Calculated properties

crystal & symmetry & theory & result \\
\hline
Zr2O2SeS & P4/nmm & r2SCAN+rVV10 & density ρ 6.30 g/cm3; energy relative to the most stable decomposition products 20 meV per atom; energy of cohesion 6.65 eV/atom \\
GaB4As5 & I-4 & r2SCAN meta-GGA & density ρ 5.32 g/cm3; energy relative to the most stable decomposition products 110 meV per atom; energy of cohesion 4.27 eV/atom \\
W₂ReRh₃ & P2₁/m, monoclinic & r2SCAN meta-GGA & density ρ 16.56 g/cm3; energy relative to the most stable decomposition products 22 meV per atom; energy of cohesion 6.83 eV/atom; N(EF) 0.54 per eV per atom \\
GdBi₇MnGe₇Te₂₀ & Cm, monoclinic & r2SCAN+rVV10 & density ρ 7.02 g/cm3; energy relative to the most stable decomposition products 40 meV per atom; energy of cohesion 3.16 eV/atom \\
LiSrSb & P6₃/mmc, hexagonal & r2SCAN meta-GGA & density ρ 4.25 g/cm3; energy relative to the most stable decomposition products 7 meV per atom; energy of cohesion 3.10 eV/atom \\
In₃Zr₉N₁₀ & R3̄m, rhombohedral & r2SCAN meta-GGA & density ρ 7.00 g/cm3; energy relative to the most stable decomposition products 33 meV per atom; energy of cohesion 6.44 eV/atom; N(EF) 0.20 per eV per atom \\
KGaGe4Se10 & I-4 & r2SCAN+rVV10 & density ρ 3.53 g/cm3; energy relative to the most stable decomposition products 62 meV per atom; energy of cohesion 3.41 eV/atom \\
Heusler Co₂MnSb & Fm3̄m, cubic & r2SCAN meta-GGA & density ρ 9.18 g/cm3; energy relative to the most stable decomposition products -9 meV per atom; energy of cohesion 3.97 eV/atom; N(EF) 0.20 per eV per atom \\
Fe₂IrAl₂ & I4/mmm, tetragonal & r2SCAN meta-GGA & density ρ 9.29 g/cm3; energy relative to the most stable decomposition products 22 meV per atom; energy of cohesion 5.27 eV/atom; N(EF) 0.50 per eV per atom \\
Sc₆V₂₄C₂₅ & P4/m, tetragonal & r2SCAN meta-GGA & density ρ 5.25 g/cm3; energy relative to the most stable decomposition products 23 meV per atom; energy of cohesion 6.58 eV/atom; N(EF) 0.37 per eV per atom \\
CdSc₂Ga₄TiO₁₂ & P1̄, triclinic & r2SCAN meta-GGA & density ρ 5.07 g/cm3; energy relative to the most stable decomposition products 31 meV per atom; energy of cohesion 5.58 eV/atom \\
TaRu₂Zn & Fm3̄m, cubic & r2SCAN meta-GGA & density ρ 12.86 g/cm3; energy relative to the most stable decomposition products 8 meV per atom; energy of cohesion 5.90 eV/atom; N(EF) 0.83 per eV per atom \\
Cs₅Pd₇Sc₅Te₁₉ & P3m1, trigonal & r2SCAN+rVV10 & density ρ 6.34 g/cm3; energy relative to the most stable decomposition products 62 meV per atom; energy of cohesion 3.81 eV/atom; N(EF) 0.31 per eV per atom \\
Ag5Hg2 & R-3m & optB86b-vdW & density ρ 11.80 g/cm3; N(EF) 0.287 per eV per atom \\
Sn₂Nb₂O₇ & Cc, monoclinic & r2SCAN+rVV10 & density ρ 5.80 g/cm3; energy of cohesion 6.01 eV/atom \\
SrBeSbH & P3m1 & r2SCAN meta-GGA & density ρ 4.74 g/cm3; energy relative to the most stable decomposition products -89 meV per atom; energy of cohesion 3.34 eV/atom \\